DFT results

Compound & Symmetry & System & Functional & Remark & Result \\
\hline
amorphous SiO$_{2}$ surface bearing 4.1 OH groups per nm² & - & reaction [C4H12NSi]* + Ru(chd)(CO)3 → [C4H12NSi]Ru(chd)(CO)2* + CO (Ru(chd)(CO)3 = tricarbonyl(1,3-cyclohexadiene)ruthenium) at a full inhibitor layer of bis(dimethylamino)dimethylsilane (bound by SiMe2(NMe2)2 + H* → SiC4H12N* + C2H7N; 2.1 per nm²), less one molecule per cell,, 1.45 nm² cell, gas at 10 Pa & transition-state theory on ωB97M-V//r²SCAN+rVV10 & not checked against measurements; an unconfirmed saddle; one patch of a glass that a learned potential made; the reference layer relaxed to a lower form; the slab has a lower form; with estimated vibrations & log10(r$_{net}$ / s⁻¹) per site at 150 °C, competing reactions neglected -13.8; log10(r$_{net}$ / s⁻¹) per site at 250 °C, competing reactions neglected -11.1; log10(r$_{net}$ / s⁻¹) per site at 350 °C, competing reactions neglected -9.2 \\
gas-phase dissociation SiMeEt⁻ → SiEt + CH3⁻ & - & - & ωB97M-V//ωB97X-D3(BJ) & not checked against measurements & E$_{diss}$ at 0 K 3.56 eV \\
perovskite phase of CaZrO$_{3}$ & - & (001) film at +3% biaxial strain, space group Cc, pseudocubic axes a ≤ b, single domain at 0 K and fixed strain & r²SCAN+rVV10 with PBEsol's Born charges and ε∞ & not checked against measurements & out-of-plane dielectric constant between fields of ±1 MV/cm 21.0; change in out-of-plane polarization from 0 to 1 MV/cm, for the stiffer sign of the field 1.76 μC/cm2; energy stored per unit volume at a through-thickness field of 1 MV/cm of the stiffer polarity 0.88 J/cm³ \\
α-GaN & - & interstitial N (N$_{i}$), charge 0, Cs symmetry, local vibrational mode: the 3rd highest of 4, in a phonon gap & RPBE at r²SCAN's lattice & its lab check passed, but had no case like this & mode frequency (harmonic) 437 cm⁻¹ \\
the reaction SiBrCH3* → SiCH3* + Br* on Si-terminated C54-TiSi2(111) & - & - & rev-vdW-DF2 & this method missed its lab check & barrier height from the adsorbed reactant to the transition state 0.38 eV \\
ferroelectric LiO$_{3}$Ta & No. 161 & Gd atom occupying a Li lattice site (Gd$_{Li}$), with the pure elements as reservoirs & rev-vdW-DF2 with HSE06 band edges & the guest's 4f shell is frozen; not checked against measurements & formation energy with the Fermi level at midgap -3.53 eV; thermodynamically stable charge state at E$_{F}$ = E$_{VBM}$ + E$_{g}$/2 2 e \\
perovskite cell of 4 SrTiO$_{3}$ units with 1 of its titanium atoms replaced by zirconium & - & (110) film at +2% biaxial strain, space group P1, pseudocubic axes a ≤ b, single domain at 0 K and fixed strain & LDA & the same calculation in r2SCAN+rVV10 missed its lab check; for one orientation of the dopants; the cell is polar, so this may be a frozen ferroelectric's response; omits the quantum motion that keeps real SrTiO3 non-polar & orientationally averaged static dielectric constant 92.8; static k value in the film thickness direction 116; static κ along the a axis 136; ε$_{b}$(0) 91.4; total (ionic + electronic) dielectric constant in the c direction 50.6 \\
amorphous ternary oxide containing gallium and zinc in a mole ratio of 5 to 1 & - & Ga atom (neighbours O at 1.84, 1.85, 1.85 and 1.96 Å; nearest metal Ga at 3.04 Å; 4.51 Å from the defect) at an O vacancy (charge +1; the missing O was bonded to 3 Ga; nearest metals Ga at 1.6 Å, Ga at 2.0 Å, Ga at 2.1 Å, Zn at 3.1 Å and Ga at 3.1 Å) & HSE06 on r²SCAN geometries & a learned potential made the glass; this form is never the stable one in HSE06 & local s spin magnetization inside the PAW sphere 0.005 electrons; p contribution to the atom's net spin in its projector augmented-wave (PAW) sphere 0.004 electrons; d spin density integrated over the atom's PAW sphere 0.001 electrons \\
amorphous 4:2:3 indium-gallium-zinc oxide & - & O atom (bonded to 1 In and 2 Ga at 1.85 to 2.08 Å), defect-free, quenched sample 1 & LAK on r²SCAN geometries & such values missed their lab check; a learned potential made the glass & ¹⁷O quadrupole coupling constant (C_Q) 5.28 MHz \\
gaseous WCl5 & - & name: tungsten pentachloride & binary-encounter-Bethe (BEB) theory on Hartree-Fock orbitals with an ωB97M-V threshold & not checked against measurements; Hartree-Fock's electronic state may differ from DFT's & electron-impact ionisation rate coefficient for Maxwellian electrons at kT = 2 eV 2.7e-16 m³/s; electron-impact ionisation rate coefficient for Maxwellian electrons at kT = 3 eV 2.7e-15 m³/s; electron-impact ionisation rate coefficient for Maxwellian electrons at kT = 5 eV 2.1e-14 m³/s; electron-impact ionisation rate coefficient for Maxwellian electrons at kT = 10 eV 1.2e-13 m³/s \\
gas-phase dissociation TaCl5(NCMe) → TaCl5 + MeCN & - & NCMe: acetonitrile & B2GP-PLYP-D3(BJ)//ωB97X-D3(BJ) & not checked against measurements & ΔE$_{diss}$(0 K) 0.94 eV \\
single gas-phase pair of neutral Ga and Sn atoms & - & lowest electronic state found, positive if the Sn end is positive & scalar-relativistic r²SCAN & - & μ(R = 2.2 Å) -0.05 D; μ(R = 2.4 Å) -0.32 D \\
single gas-phase pair of neutral K and Ba atoms & - & lowest electronic state found, head-on collision, by centre-of-mass energy & scalar-relativistic r²SCAN & not checked against measurements & distance of closest approach r$_{0}$ at E = 1 eV 2.738 Å; distance of closest approach r$_{0}$ at E = 3 eV 2.326 Å; distance of closest approach r$_{0}$ at E = 10 eV 1.914 Å; distance of closest approach r$_{0}$ at E = 30 eV 1.548 Å; distance of closest approach r$_{0}$ at E = 100 eV 1.178 Å; distance of closest approach r$_{0}$ at E = 300 eV 0.876 Å \\
gas-phase reaction Ru(dmap)3 → Ru(dmap)2 + dmap & - & dmap: 1-dimethylamino-2-propoxo & a collision-limit estimate on PBE0-D3(BJ) & not checked against measurements; a ground state's spin is unsure & upper bound on log10(k∞/s⁻¹) at 200 °C -3.8; upper bound on log10(k∞/s⁻¹) at 300 °C 0.8; upper bound on log10(k∞/s⁻¹) at 400 °C 4.0 \\
H-capped Si(100)-(2×1) dimer surface, one H per dimer atom, after Cl substitution of 5.1 H per square nanometre & - & 1.18 nm² cell & r²SCAN+rVV10 & - & pre-modification mean Bader charge of surface Si that becomes bonded to 1 added Cl 0.68 e; mean atoms-in-molecules (AIM) Bader charge after the modification for surface Si having 1 added Cl in its coordination shell 0.71 e; average initial length of the Si–Si back bonds left unbroken by the modification, for surface Si atoms that bond to 1 added Cl 2.373 Å; mean bond distance from surface Si carrying 1 added Cl to its back-bonded Si neighbours, intact bonds, after modification 2.376 Å \\
Ag & Fm-3m & free-standing 2.37 nm thick (111) film, 10 atomic layers, 300 K, current along [10-1] & PBEsol on rescaled r²SCAN geometries & not checked against measurements & ballistic Landauer conductance per width 27.7 G₀/nm; specific ballistic conductance G$_{b}$/A 0.917 ×10¹⁵ S/m²; bulk-normalized ballistic conductance per area 0.992; σ/σ$_{bulk}$ in the constant relaxation time approximation with τ = τ$_{bulk}$ 0.945 \\
antipolar orthorhombic Pbca Hf$_{0.5}$Zr$_{0.5}$O$_{2}$ with a scandium cation fraction of 6.25% and a compensating oxygen-vacancy concentration of 1.56% of O sites & - & clamped to the polar phase's (111) plane at +2% biaxial strain, in its own lowest orientation, one quasi-random Hf15Zr15Sc2O63 cell & LDA & not checked against measurements & energy above the polar Pca2_1 film -7.2 meV per formula unit \\
dissociation of gas-phase MoO$_{2}$Cl$_{2}$(AsH$_{3}$)⁺ into MoO$_{2}$Cl(AsH$_{3}$)⁺ and Cl & - & - & ωB97M-V//ωB97X-D3(BJ) & not checked against measurements & E$_{diss}$ at 0 K 1.88 eV \\
CuAl2 & I4/mcm & free-standing 1.7 nm thick (100) film, 17 atomic layers, both faces Al-terminated and cut 1.09 Å above the next Al layer & PBEsol on rescaled r²SCAN geometries & - & DOS at E$_{F}$ 0.337 states/(eV atom) \\
InGaZnO$_{4}$ in a low-density amorphous state at 5.24 g/cm³ & - & O atom (bonded to 2 Ga and 1 Zn; 2.88 Å from the defect) at interstitial H (charge -1; as H on metal; nearest metals Ga at 1.6 Å, Zn at 2.4 Å, Zn at 2.4 Å, Zn at 2.8 Å and In at 3.0 Å) & r2SCAN & such values missed their lab check; a learned potential made the glass; usually not the lowest form at this charge & ¹⁷O quadrupole coupling constant (C_Q) 4.02 MHz; EFG asymmetry parameter η 0.89 \\
NbOI$_{2}$-type NbOCl$_{2}$ monolayer & - & at -4% biaxial strain, relaxed from a polar start & PBEsol & not checked against measurements; it has no polar well & VBM relative to the vacuum level above -5.884 eV; E$_{CBM}$ w.r.t. the vacuum above the top surface -5.290 eV \\
Si-Cl cleavage by H2O(l) in SiCl$_{2}$(OH)-Cl & - & 3 further explicit waters, in pure water, associative path & LC-ωPBE-D3(BJ)/SMD//B3LYP-D4 & this method missed its lab check; the change with temperature is unreliable & log10(k$_{Eyring}$/s⁻¹) per bond at 80 °C in pure water 5.7; log10(k$_{Eyring}$/s⁻¹) per bond at 160 °C in pure water 5.7 \\
gaseous methanol (MeOH) & - & O atom (bonded to H and C), isolated molecule & RPBE ΔSCF on r²SCAN+rVV10 geometries & - & O 1s core ionization energy (vacuum-level reference, calibrated using one measured peak) 539.09 eV; oxygen 1s core-electron binding energy shift (ΔCEBE) from O bonded to 2 H in gaseous H$_{2}$O -0.81 eV \\
GeH(GeH$_{3}$)(OH)-GeH$_{3}$ + CH3COOOH reaction (aqueous Ge-Ge oxidation, cluster model of Ge) & - & 3 further explicit waters, etchant at 1 mol/L, multistep oxidation & ωB97M-V/SMD//B3LYP-D4 & this method missed its lab check; the change with temperature is unreliable; probably too high, as this functional overestimates saddles with a long O-O bond; ωB97M-V's barriers for Ge and SiGe are far above those from measured etch rates & overall free-energy barrier ΔG‡ (80 °C, largest climb from the reactants or any earlier minimum) 116.1 kJ mol⁻¹; base-10 logarithm of the per-bond Eyring rate in s⁻¹ at 80 °C and an etchant concentration of 1 mol L⁻¹ -4.3 \\